Simulation summary

r²SCAN+rVV10 gives a surface Hf atom (bonded to 6 O, and to O of the adsorbate; 1.5 Å below the adsorbate-free surface's top heavy atom; one of 2 alike) beside intact adsorbed Hf(OtBu)4 on hydroxylated m-HfO2(-111) slab with 2.3 singly coordinated and 2.3 bridge-bonded OH groups per nm² of surface (adsorption density 0.57 nm⁻²) a shortest Hf–O bond length of 2.02 Å, a length of the longest hafnium–oxygen bond of 2.23 Å and a Hf–O bond length to the adsorbate of 2.17 Å.